Calculated properties

Task: estimate the r2SCAN+rVV10 result for the etch step (*O)2SiF2 + CF4(g) → (*O)SiF3 + *OCF3 (CF4 breaking the Si-O back bond) on (0001)-oriented α-quartz (SiO2) with 9.7 × 10¹⁴ geminal surface hydroxyls per cm² (supercell cross-section 1.44 nm²) (remark: charges from the smooth valence density).
Answer: total Bader charge of the gas-derived atoms at the transition state -0.10 e and net Bader charge on the atoms originating from the gas, with the products adsorbed -0.31 e